Computed values

Within r2SCAN, ordered Na₂AgBr₁.₅Cl₁.₅ (space group Amm2, orthorhombic) is found to have a formation energy per atom of -1.5 eV atom⁻¹. Al₅NP₄ (space group I4̄, tetragonal) was studied in SCAN (remark: doubtful: it includes the strain energy of another functional's geometry), where its formation energy per atom equals -0.8 eV atom⁻¹. Within PET-OMat-S+D3(BJ) (machine-learned potential), Y₂H₂ClI₃ (space group P3m1, trigonal) is found to have a formation energy per atom of -1.6 eV atom⁻¹. Cd₂YPO₆ (space group R3̄, rhombohedral) was studied in PBEsol, where its formation energy per atom equals -2.1 eV atom⁻¹. MoVS₄ (space group P2/m, monoclinic) was studied in BEEF-vdW (remark: doubtful: it relaxed to a cell whose proportions differ from the given one's by over 8%), where its formation energy per atom equals -0.8 eV atom⁻¹. MgSc2Pt2 (space group Immm) was studied in r2SCAN, where its formation energy per atom equals -1.1 eV atom⁻¹. Within LDA, Hg2Zn3S5 (space group R3m) (remark: doubtful: it includes the strain energy of another functional's geometry) is found to have a formation energy per atom of -0.6 eV atom⁻¹. Within AM05, Lu₂AuCuGe₂ (space group P3m1, trigonal) is found to have a formation energy per atom of -0.7 eV atom⁻¹. HfTaSi (space group Ima2, orthorhombic) was studied in r2SCAN, where its formation energy per atom equals -0.7 eV atom⁻¹. LaCo₂GeP (space group I4mm, tetragonal) was studied in MACE-MPA-0 (machine-learned potential), where its formation energy per atom equals -0.8 eV atom⁻¹. BaPdRhGe2 (space group I-4m2) was studied in TPSS, where its formation energy per atom equals -0.7 eV atom⁻¹. Within r2SCAN, Mo₂RhCu (space group Pmmm, orthorhombic) is found to have a formation energy per atom of 0.0 eV atom⁻¹.